Calculated properties

According to r2SCAN meta-GGA, MgTiO3 [P4mm] (remark: doubtful) has an electron effective mass of 1.05 m0.
At the SCAN level, GaAlAsSb [P3m1] ((0001) biaxial strain, ε = +1%) shows an electron effective mass of 0.18 m0.
At the DFT (PBEsol) level, an isolated sheet of TiBr₂ (uniaxial strain εxx = +1.2%, x ∥ shortest lattice vector) (remark: doubtful: the gap is so narrow that the bands may be inverted) shows an electron effective mass of 0.95 m0.
At the non-SCC DFTB+LJ (tight binding) level, hexagonal BN (-2.25% (0001) biaxial strain, out-of-plane dimension fixed) shows an electron effective mass of 0.53 m0.
At the DFT (PBE) level, InScO₃ [C2/m] ((010) biaxial strain, ε = +2%) shows an electron effective mass of 0.41 m0.
According to PBE+D3(BJ), ordered In₀.₅Al₀.₅Sb [P-4m2] (-1% [100] uniaxial strain) has an electron effective mass of 0.04 m0.
At the GLLB-SC level, kesterite MgCu₂SnS₄ (+0.75% [001] uniaxial strain) shows an electron effective mass of 0.19 m0.
In the lab, In2O3 (cubic, Ia-3) shows an electron mass of 0.3 m_e. According to SCAN, In₂O₃ [Pbcn] has an electron effective mass of 0.17 m0.
According to r2SCAN meta-GGA, La2ScAlO6 [I4/m] has an electron effective mass of 0.68 m0.
According to WC, Sr₂ZrTiO₆ [P4/mmm] has an electron effective mass of 0.59 m0.
At the DFT-LDA level, Ge₂SiN₄ [Cc] (-2% [010] uniaxial strain) shows an electron effective mass of 0.34 m0.
At the DFT (PBEsol) level, LiMnPO₄ [Pnma] (-3% [001] uniaxial strain) (remark: not the ground state) shows an electron effective mass of 2.39 m0.
At the PBE+D3(BJ) level, CdZn₅S₆ [P3m1] (under 1.5 GPa pressure) shows an electron effective mass of 0.19 m0.
Experiment gives SiC (F-43m) an electron mass of 0.31 m_e (zincblende). At the GLLB-SC level, 3C-SiC [F-43m] (remark: doubtful: the result may have an error that comes from the set-up or the analysis) shows an electron effective mass of 0.30 m0.
According to r2SCAN meta-GGA, YScInN₃ [I4mm] ((100) biaxial strain, ε = +1%) (remark: doubtful) has an electron effective mass of 0.34 m0.
At the DFT-LDA level, Cs₂Ge₂Cl₃Br₃ [Cm] (remark: doubtful: the gap is so narrow that the bands may be inverted) shows an electron effective mass of 0.08 m0.
According to PBE+D3(BJ), beta-PbO [Pbcm] has an electron effective mass of 0.31 m0.
According to DFT (PBE), W₂MoO₉ [Cmmm] (under 7.5 GPa pressure) (remark: doubtful) has an electron effective mass of 0.24 m0.
According to r2SCAN meta-GGA, Na₆SiWO₈ [P2] ((100) biaxial strain, ε = +0.5%) has an electron effective mass of 3.66 m0.
At the DFT (PBE) level, Ba₂Ta₂O₇ [Fd-3m] shows an electron effective mass of 0.80 m0.
According to rev-vdW-DF2, In₃B₅N₈ [Pmm2] has an electron effective mass of 0.25 m0.
According to DFT (PBE), Pb₇CaZr₈O₂₄ [Pm-3m] has an electron effective mass of 0.34 m0.
According to DFT-LDA, La₂YScO₆ [Amm2] (under 15 GPa pressure) (remark: doubtful) has an electron effective mass of 2.25 m0.
According to r2SCAN meta-GGA, an isolated sheet of InGaSSe has an electron effective mass of 0.23 m0.